Computed values

* lithium tin bismuth selenide LiSn$_2$BiSe$_4$ in P2/m, monoclinic, neutral antisite Bi on the Li sublattice, cell size N$_{atoms}$ = 32: mBEEF calculated occupied-unoccupied gap 0.000 eV
* MgMnVP2O8F2 in P-1, neutral O vacancy (site 3 of 4), 30-atom cell: SOGGA calculated occupied-unoccupied gap 0.000 eV
* Cu$_2$ZnGeTe$_4$ in I$\bar{4}$2m, tetragonal, Ag at the Cu position, 1/8 substitution: r²SCANh calculated occupied-unoccupied gap 0.364 eV
* alpha-nickel(II) molybdate, Sb at the Ni position (site 2 of 2), 1/4 substitution: HISS calculated occupied-unoccupied gap 0.000 eV, net spin magnetisation per cell 5 μB, highest spin moment of any atom 1.778 μB
* lithium tin arsenide LiSnAs in R$\bar{3}$m, rhombohedral, Ge at the As position, 25% Ge doping: DFT-PBEsol calculated occupied-unoccupied gap 0.000 eV
* In$_5$AlAs$_3$Sb$_3$ in Pm, monoclinic, Zn at the In position (site 4 of 5), 1/10 substitution: N12 calculated occupied-unoccupied gap 0.000 eV
* SnGe$_{12}$Si$_3$ in Pm, monoclinic, Al at the Ge position (site 9 of 12), 1/24 substitution: DFT (LDA) calculated occupied-unoccupied gap 0.000 eV
* K2LiAlH6 in Fm-3m, neutral H vacancy, 40-atom cell: RS-DDH calculated occupied-unoccupied gap 1.878 eV, net spin magnetisation per cell 1 μB, highest spin moment of any atom 0.089 μB
* InGaAsSb in Pmm2: DFT-HSE06 calculated occupied-unoccupied gap 0.190 eV
* 2H-ScCuO2 in P63/mmc, Ca substituting for Sc, 1 in 8: r²SCAN0 calculated occupied-unoccupied gap 0.000 eV, net spin magnetisation per cell 1 μB, highest spin moment of any atom 0.219 μB
* dibismuth tetroxide (BiO$_2$) in P$\bar{1}$, triclinic, Re at the Bi position (6-fold site), 1/12 substitution: DFT-HSE06 calculated occupied-unoccupied gap 1.173 eV
* BeO in P42/mnm, Sb substituting for Be, 1 in 32: DD-RSH-CAM calculated occupied-unoccupied gap 3.753 eV, net spin magnetisation per cell 1 μB, highest spin moment of any atom 0.159 μB
* geikielite (magnesium titanium trioxide) in R$\bar{3}$, rhombohedral, Au at the Mg position, 1/8 substitution: DFT-HSE06 calculated occupied-unoccupied gap 2.007 eV, net spin magnetisation per cell 1 μB, highest spin moment of any atom 0.553 μB
* In$_2$GaPAs$_2$ in P3m1, trigonal: r²SCAN+rVV10 calculated occupied-unoccupied gap 0.180 eV
* lanthanum platinum germanide La$_8$PtGe$_5$ in I$\bar{4}$, tetragonal, In at the Ge position (site 2 of 2), 1/10 substitution: DFT-HSE06 calculated occupied-unoccupied gap 0.000 eV
* tantalum aluminum carbide Ta$_3$Al$_2$C in P4$_1$32, cubic: rSCAN calculated occupied-unoccupied gap 0.000 eV
* CdAl$_4$P$_4$Se in R3m, rhombohedral, neutral P monovacancy (site 3 of 4), cell size N$_{atoms}$ = 40: DD-r²SCANH calculated occupied-unoccupied gap 0.000 eV
* Sn$_4$Ge$_3$Si$_5$ in Pm, monoclinic, neutral Si self-interstitial, cell size N$_{atoms}$ = 24: rev-vdW-DF2 calculated occupied-unoccupied gap 0.000 eV
* strontium ruthenium oxide SrRu$_2$O$_6$ in P$\bar{3}$1m, trigonal, Cs at the Sr position, 12.5% Cs doping: SG4 calculated occupied-unoccupied gap 0.000 eV
* Ag₂CuPTe₄ in I4̄, Zn_Cu, substituted fraction x = 1/4: DFT-PBEsol calculated occupied-unoccupied gap 0.000 eV
* Nb2AsP in C2, Pb substituting for P (site 2 of 2), 1 in 9: DFT-PBEsol calculated occupied-unoccupied gap 0.000 eV
* In$_2$Ga$_2$PAs$_3$ in P$\bar{4}$m2, tetragonal, neutral antisite P on the In sublattice, cell size N$_{atoms}$ = 32: DFT-r2SCAN calculated occupied-unoccupied gap 0.000 eV
* AlB$_3$As$_4$ in R3m, rhombohedral: DFT (LDA) calculated occupied-unoccupied gap 0.044 eV
* RuAl$_2$ intermetallic in I4/mmm, tetragonal, Bi at the Al position, 1/18 substitution: mBJ (remark: doubtful: the moment doesn't fit the electron count, so bands are partly filled on this k-mesh) calculated occupied-unoccupied gap 0.000 eV